Within r2SCAN, the Ti-W compound TiW₃ (space group Immm, #71) is found to have a *H₂O adsorption energy ΔE from r2SCAN of -0.80 eV, a *NH₃ adsorption energy ΔE from r2SCAN of -1.04 eV and a H₂O adsorption energy minus NH₃ adsorption energy with the r2SCAN meta-GGA functional of 0.242 eV.